{"compound": "RbScBr3", "space_group": "P63/mmc", "method": "r2SCAN+rVV10", "density [g/cm³]": 4.03, "energy above competing phases [meV/atom]": 0, "cohesive energy [eV/atom]": 3.78, "states at Fermi level [per eV per atom]": 0.39}
{"compound": "Sr2Ca3In2N3", "space_group": "Cmmm", "system": "wavelength: 1064, thickness: 10", "method": "r2SCAN+rVV10", "least plasma energy over polarisations [eV]": 0.51, "ratio of the second-greatest to the greatest of the three principal plasma energies": 0.77, "reflectance at 1064 nm [%]": 52, "plasmonic quality −ε1/ε2 at 1064 nm": 0.51, "lightness L*": 64, "redness a*": 0.00}